First-principles data

DFT-PBE run on HfZrSi2S8 [I-4m2] finished: me* = 0.36 m_e